DFT results

Crystal	Space group	Case	Functional	Remark	Result
EuGeSb2	P3m1	-	SevenNet-l3i5 (machine-learned potential)	doubtful: it relaxed to a cell whose proportions differ from the given one's by over 8%	Voigt–Reuss–Hill shear modulus 4.45 GPa; Hill Young's modulus EH 12.47 GPa; elastic stiffness constant C11 23.22 GPa; elastic stiffness constant C12 13.40 GPa; elastic stiffness constant C13 23.45 GPa; elastic stiffness constant C33 59.37 GPa
ScInN2	P3m1	-	HSEsol	-	theoretical bandgap 2.3 eV
In2SeS	Pmn2_1	-	DFT (PBE)	-	lattice parameter a 4.089 Å; unit-cell parameter b 10.86 Å; crystallographic density Dx 5.128 g/cm^3; average distance from each atom to its closest neighbor 2.608 Å
MnRuO3	R3c	+1% biaxial strain in the (0001) plane	DFT (PBE)	-	DOS within ~0.2 eV of EF 0.406 states/eV per atom; spin polarization around the Fermi energy 96.95 %; largest local magnetic moment (spin contribution) 3.058 μ_B; energy relative to the unstrained structure 1.099 meV/atom; average in-plane stress (tensile positive) 1.637 GPa